{"compound": "VTiCSi", "space_group": "P-3m1", "system": "-0.8% uniaxial strain along [0001]", "method": "AM05", "density of states within about 0.2 eV of the Fermi energy [states/eV per atom]": 0.420, "ΔE vs. the undeformed cell [meV per atom]": 0.631, "tension-positive uniaxial stress [GPa]": -2.263}
{"compound": "LaCsSTe", "space_group": "R3m", "method": "HSE", "calculated VBM–CBM gap [eV]": 2.33}
{"compound": "Co4Ir3", "space_group": "Immm", "system": "at 9 GPa", "method": "GGA-PBEsol", "average volume per atom [Å3/atom]": 11.6}
{"compound": "RuLiCs2C6N6", "space_group": "Fm-3m", "method": "SCAN+rVV10", "remark": "doubtful: it includes the strain energy of another functional's geometry", "formation energy [eV/atom]": -0.24}
{"compound": "CeCu2BiO2Se2", "space_group": "P4mm", "method": "r²SCAN", "formation energy [eV/atom]": -1.43}
{"compound": "Sc5CsS8", "space_group": "C2/m", "method": "MACE-MPA-0 (machine-learned potential)", "G_VRH [GPa]": 27.51, "modulus of elasticity (Hill average) [GPa]": 68.44, "Poisson's ratio (Hill)": 0.244, "speed of sound (longitudinal, polycrystalline) [km/s]": 5.107, "speed of sound (shear waves, polycrystal) [km/s]": 2.972, "θ_D from elastic constants [K]": 343.2}
{"compound": "AgCuZnSnTe4", "space_group": "Ama2", "method": "EV93", "density of states within about 0.4 eV of the Fermi energy [states/eV per atom]": 0.262}
{"compound": "Ga3ZnPt4Y2", "space_group": "P-4m2", "system": "-1.2% uniaxial strain along [110]", "method": "SevenNet-0 (machine-learned potential)", "ΔE vs. the undeformed cell [meV per atom]": 0.586, "tension-positive uniaxial stress [GPa]": -0.870}
{"compound": "CoIrOs4Si2", "space_group": "P-4m2", "method": "DFT-LDA", "formation energy [eV/atom]": -0.01}
{"compound": "Ni2Co3Pd2", "space_group": "R3m", "method": "SevenNet-0 (machine-learned potential)", "C44 [GPa]": 43.48, "Poisson's ratio (Hill)": 0.376, "speed of sound (longitudinal, polycrystalline) [km/s]": 5.602, "speed of sound (shear waves, polycrystal) [km/s]": 2.497, "θ_D from elastic constants [K]": 361.4}
{"compound": "Co2NiSn", "space_group": "P4/mmm", "method": "HSE", "C44 [GPa]": 40.67, "maximum local spin moment [μ_B]": 1.933}
{"compound": "ordered In0.8Al0.2P0.8Sb0.2", "space_group": "Imm2", "method": "WC", "remark": "doubtful: the gap is so narrow that the bands may be inverted", "CBM effective mass [m0]": 0.04}